## NiAl(110) (clean surface), surface Ni atom (bonded to 6 Al and 4 Ni, and to Ti of the adsorbate; 0.1 Å below the adsorbate-free surface's top heavy atom) beside reacted TiI4 (split into I3Ti (on Ni) and I (on Al and Ni)), coverage 1.08 × 10¹⁴ cm⁻²
r2SCAN on r2SCAN+rVV10 geometries results
remark: other products may be lower
Bader charge of Ni (ground state): -2.04 e
Bader charge of Ni (with the core hole, counting its charge): -1.30 e

## bare, unpassivated NiSi(010) (space group No. 62, Pnma setting, b shortest), surface Ni atom (bonded to 5 Si, and to C of the adsorbate; 0.2 Å above the adsorbate-free surface's top heavy atom) beside reacted Mo(CO)6 (split into C5MoO5 (on Ni and Si) and CO (on Ni)), coverage 0.89 × 10¹⁴ cm⁻²
r2SCAN on r2SCAN+rVV10 geometries results
remark: the thin slab distorts; the surface is metastable, as it has a lower form; other products may be lower
Bader charge of Ni (ground state): -0.03 e
Bader charge of Ni (with the core hole, counting its charge): 0.23 e